Simulation summary

ordered Si0.5Ge0.25Sn0.25 (11-20) surface (R3m, no. 160), 8.2 Å film, hydrogen-capped
functional: DFT-r2SCAN
remark: doubtful: it includes the strain energy of another functional's geometry
surface formation energy with respect to the bulk and H2 molecules: 0.198 J/m2

MoWSe2Te2 (P-6m2, no. 187)
functional: DFT-PBE
calculated largest gap near E_F: 0.234 eV
calculated gap between the highest occupied and lowest unoccupied levels: 0.234 eV

GaLiS2 (10-10) surface (P-3m1, no. 164), 18.3 Å film
functional: PW91
remark: doubtful: it includes the strain energy of another functional's geometry
surface energy per unit area: 0.36 J/m2

FeCo (010) surface (P2_1/m, no. 11), 5.9 Å film
functional: AM05
mean density of states in a window of roughly ±0.2 eV centred on E_F: 0.980 states/eV per atom
spin polarization near E_F: -66.70 %
highest spin magnetic moment among all atomic sites: 2.780 μ_B

SnCdI3Br (Cm, no. 8)
functional: DFT (LDA)
conduction-band effective mass: 0.54 m_0

Al3CuAg (P3m1, no. 156), V(Al)[0] (12-fold site), 30-atom cell, from the pure elements
functional: DFT-r2SCAN
defect formation energy: 0.08 eV

TaC (F-43m, no. 216), B(C), 1 in 16
functional: DFT-PBEsol
remark: doubtful: it includes the strain energy of another functional's geometry
energy of substitution: 1.16 eV

cuprite-type Ag2O, V(Ag)[0], 48-atom cell
functional: DFT (LDA)
average nearest-neighbor outward relaxation at the defect site: -0.311 Å
maximum atomic displacement in the host lattice: 0.311 Å

ordered FeSe0.5Te0.5 (P4mm, no. 99), freestanding sheet, 4 layers
functional: rev-vdW-DF2
net magnetic moment μ: 0.88 μB per atom

VNbMn2O7 (Cm, no. 8)
functional: r²SCAN+rVV10
calculated energy band gap: 0.68 eV

Al4AsPSb2 (P-42m, no. 111)
functional: DFT-PBEsol
theoretical density: 3.757 g cm⁻³
mean nearest-neighbour (NN) spacing: 2.486 Å
avg. distance from As to its 4 NNs: 2.497 Å
avg. distance from P to its 4 NNs: 2.428 Å

ordered NbAs0.75P0.25 (C2, no. 5)
functional: DFT-PBE
E_f: -0.77 eV per atom

InSc4Y3N8 (Pm, no. 6), V(Sc)[0] (site 3 of 4), 32-atom cell, from the pure elements
functional: MACE-MPA-0 (machine-learned potential)
defect formation energy: 7.37 eV

fcc Ir (110) surface (Fm-3m, no. 225), 6.8 Å film
functional: DFT (LDA)
mean density of states in a window of roughly ±0.2 eV centred on E_F: 1.580 states/eV per atom

TiSi (100) surface (Cmmm, no. 65), 10.9 Å film
functional: AM05
remark: doubtful: it includes the strain energy of another functional's geometry
surface energy per unit area: 1.75 J/m2

CdHgZn3S5 (R3m)
functional: DFT-PBE
remark: doubtful: it includes the strain energy of another functional's geometry
E_f: -0.59 eV per atom

Al4CuPt (I422, no. 97), V(Cu)[0], 24-atom cell, from the pure elements
functional: BLYP
remark: doubtful: it includes the strain energy of another functional's geometry
defect formation energy: 0.36 eV

CuLa3GeSe7 (P6_3, no. 173)
functional: PW91
calculated largest gap near E_F: 1.294 eV
calculated gap between the highest occupied and lowest unoccupied levels: 1.294 eV
measured: band gap 2.0 eV (hexagonal, approximate value)

ordered Na0.5Li0.5H (P4/mmm, no. 123)
functional: r²SCAN+D3(BJ)-ATM
total (electronic + ionic) dielectric constant: 69.9

Rb4STe (R-3m), neutral S vacancy, 24-atom cell
functional: HSE06@PBE
calculated largest gap near E_F: 1.421 eV
calculated gap between the highest occupied and lowest unoccupied levels: 1.057 eV

WSiC2 (P6_3mc, no. 186)
functional: DFT-PBEsol
mean density of states in a window of roughly ±0.2 eV centred on E_F: 0.461 states/eV per atom
polycrystalline shear modulus in the Voigt-Reuss-Hill approximation: 96.49 GPa
VRH Young's modulus: 254.3 GPa
elastic stiffness c11: 401.4 GPa
elastic stiffness c12: 142.7 GPa
elastic stiffness c13: 131.9 GPa

GaInAsSb (P3m1, no. 156), under +0.5% of biaxial strain in the (0001) plane (on the ordered crystal's own axes)
functional: PBE+D3(BJ)
mean density of states in a window of roughly ±0.4 eV centred on E_F: 0.137 states/eV per atom

Cd4TeSe3 (P-43m)
functional: PBE0
calculated energy band gap: 1.91 eV

Ir2Pd3 (Immm), (001) surface, 20.3 Å film
functional: DFT-PBEsol
mean density of states in a window of roughly ±0.2 eV centred on E_F: 1.451 states/eV per atom

MoPt2-type Ni2V (001) surface, 11.3 Å film
functional: DFT-PBE
remark: doubtful: it includes the strain energy of another functional's geometry
surface energy per unit area: 2.67 J/m2

cubic GaN, Mg(Ga), 1 in 16
functional: DFT-PBEsol
lattice parameter a: 4.508 Å
average bond length at the dopant site (4 nearest neighbors): 2.041 Å
relative change in volume per atom: 0.772 %

NbTiSi4 (Pmma, no. 51)
functional: PET-MAD-S 1.6 (machine-learned potential)
remark: without LO-TO splitting
highest phonon wavenumber at q = 0 (without LO–TO splitting): 464 cm-1

rhombohedral CrCl3 (R-3), sheet, 1 layer
functional: DFT (LDA)
cleavage energy E_cl: 0.18 J/m2

W3S3TeSe2 (Cm, no. 8)
functional: HSE06@PBE
calculated minimum direct band gap: 1.581 eV

Hg3Cd2Se2Te3 (100) surface (Imm2, no. 44), 4.5 Å film
functional: DFT-PBEsol
surface energy per unit area: 0.18 J/m2

zinc-blende GaP (F-43m), Se substituting for P, 1 in 16
functional: DFT-PBE
energy of substitution: 0.76 eV

Cd4Se2STe (Pmm2, no. 25)
functional: PBEsol+D3(BJ)
remark: doubtful: it includes the strain energy of another functional's geometry
E_f: -0.45 eV per atom